DFT results

TiSi2 (space group Cmcm), vacancy-mediated migration of Mg, on the Si site, paired with a V_Si, axes a < c < b by RPBE on r2SCAN geometries (remark: the same calculation in r2SCAN missed its lab check) -> activation energy of diffusion at a fixed vacancy concentration 0.65 eV
RuTi (space group Pm-3m), vacancy-mediated migration of Li, substituting for Ti, as a complex with a vacant Ti site by RPBE on r2SCAN geometries (remark: the same calculation in r2SCAN missed its lab check; may not be converged with the cell's size; an upper bound) -> activation energy of diffusion at a fixed vacancy concentration 2.87 eV
ScAl (space group Pm-3m), vacancy-mediated migration of Ta, substituting for Sc, as a complex with a vacant Sc site by PBEsol on r2SCAN geometries (remark: the same calculation in r2SCAN missed its lab check) -> activation energy of diffusion at a fixed vacancy concentration 1.63 eV
ZrC (space group Fm-3m), Hf migration by the vacancy mechanism, on Zr's site, paired with a vacancy of Zr by PBEsol on r2SCAN geometries (remark: the same calculation in r2SCAN missed its lab check; a lower resting form isn't counted; a lower path may be missing) -> activation energy of diffusion at a fixed vacancy concentration 4.96 eV
RhAl (space group Pm-3m), vacancy-mediated migration of W, substituting for Al, as a complex with a vacant Al site by PBEsol on r2SCAN geometries (remark: the same calculation in r2SCAN missed its lab check) -> activation energy of diffusion at a fixed vacancy concentration 3.27 eV
TaB2 (space group P6/mmm), Sb migration by the vacancy mechanism, on Ta's site, paired with a vacancy of Ta by PBEsol on r2SCAN geometries (remark: the same calculation in r2SCAN missed its lab check) -> activation energy of diffusion at a fixed vacancy concentration 5.39 eV
NbN (space group P-6m2), Rh migration by the vacancy mechanism, on N's site, paired with a vacancy of N by optB86b-vdW on r2SCAN geometries (remark: the same calculation in r2SCAN missed its lab check; an upper bound) -> activation energy of diffusion at a fixed vacancy concentration 2.37 eV
Ta2C (space group P-3m1), vacancy-mediated migration of Bi, substituting for Ta, as a complex with a vacant Ta site by optB86b-vdW on r2SCAN geometries (remark: the same calculation in r2SCAN missed its lab check) -> activation energy of diffusion at a fixed vacancy concentration 2.71 eV
MoC (space group P-6m2), Rh migration by the vacancy mechanism, on C's site, paired with a vacancy of C by optB86b-vdW on r2SCAN geometries (remark: the same calculation in r2SCAN missed its lab check; an upper bound) -> activation energy of diffusion at a fixed vacancy concentration 1.79 eV
IrSi (space group Pnma), vacancy-mediated migration of Mo, substitutional on the Ir site, paired with an Ir vacancy, b < a < c setting by PBEsol on r2SCAN geometries (remark: the same calculation in r2SCAN missed its lab check; an upper bound) -> activation energy of diffusion at a fixed vacancy concentration 2.83 eV
Ti2AlC (space group P63/mmc), Cr migration by the vacancy mechanism, on Al's site, paired with a vacancy of Al by PBEsol on r2SCAN geometries (remark: the same calculation in r2SCAN missed its lab check) -> activation energy of diffusion at a fixed vacancy concentration 0.76 eV
RhSi (space group Pnma), vacancy-mediated migration of In, substitutional on the Si site, paired with a Si vacancy, b < a < c setting by optB86b-vdW on r2SCAN geometries (remark: the same calculation in r2SCAN missed its lab check) -> activation energy of diffusion at a fixed vacancy concentration 0.92 eV
Mo2C (space group Pbcn), vacancy-mediated migration of Cd, on the Mo site, paired with a V_Mo, axes a < c < b by RPBE on r2SCAN geometries (remark: the same calculation in r2SCAN missed its lab check) -> activation energy of diffusion at a fixed vacancy concentration 2.50 eV
V2AlC (space group P6_3/mmc), vacancy-mediated migration of Pt, substituting for Al, as a complex with a vacant Al site by optB86b-vdW on r2SCAN geometries (remark: the same calculation in r2SCAN missed its lab check) -> activation energy of diffusion at a fixed vacancy concentration 0.93 eV
TiTaN2 (space group I4_1/amd), vacancy-mediated migration of Sb, ordered compound, not a random alloy, X_N–V_N pair (X = migrating atom) by r²SCAN (remark: this method missed its lab check) -> activation energy of diffusion at a fixed vacancy concentration 2.37 eV
Ti3SiC2 (space group P6_3/mmc), vacancy-mediated migration of Sb, substituting for Si, as a complex with a vacant Si site by r²SCAN (remark: this method missed its lab check) -> activation energy of diffusion at a fixed vacancy concentration 0.61 eV
TaN (space group P-62m), vacancy-mediated migration of Be, substituting for Ta, as a complex with a vacant Ta site by optB86b-vdW on r2SCAN geometries (remark: the same calculation in r2SCAN missed its lab check; may not be converged with the cell's size) -> activation energy of diffusion at a fixed vacancy concentration 4.05 eV
NbC (space group Fm-3m), vacancy-mediated migration of Cd, substituting for C, as a complex with a vacant C site by PBEsol on r2SCAN geometries (remark: the same calculation in r2SCAN missed its lab check; the ideal crystal is unstable in this method) -> activation energy of diffusion at a fixed vacancy concentration 3.00 eV
WC (space group P-6m2), vacancy-mediated migration of In, substituting for W, as a complex with a vacant W site by r²SCAN (remark: this method missed its lab check) -> activation energy of diffusion at a fixed vacancy concentration 3.28 eV
Pd2Si (space group P-62m), vacancy-mediated migration of Cd, substituting for Pd, as a complex with a vacant Pd site by RPBE on r2SCAN geometries (remark: the same calculation in r2SCAN missed its lab check) -> activation energy of diffusion at a fixed vacancy concentration 1.01 eV
Ni2Si (space group Pnma), vacancy-mediated migration of Ga, substitutional on the Ni site, paired with a Ni vacancy, b < a < c setting by optB86b-vdW on r2SCAN geometries (remark: the same calculation in r2SCAN missed its lab check) -> activation energy of diffusion at a fixed vacancy concentration 0.92 eV
TiAlN2 (space group I41/amd), Os migration by the vacancy mechanism, an ordered alloy, on N's site, paired with a vacancy of N by RPBE on r2SCAN geometries (remark: the same calculation in r2SCAN missed its lab check) -> activation energy of diffusion at a fixed vacancy concentration 2.02 eV
ZrB2 (space group P6/mmm), vacancy-mediated migration of Na, substituting for Zr, as a complex with a vacant Zr site by PBEsol on r2SCAN geometries (remark: the same calculation in r2SCAN missed its lab check; may not be converged with the cell's size; a lower, disordered structure isn't counted) -> activation energy of diffusion at a fixed vacancy concentration 5.51 eV
HfC (space group Fm-3m), vacancy-mediated migration of La, substituting for Hf, as a complex with a vacant Hf site by optB86b-vdW on r2SCAN geometries (remark: the same calculation in r2SCAN missed its lab check; an upper bound; a lower path may be missing) -> activation energy of diffusion at a fixed vacancy concentration 2.37 eV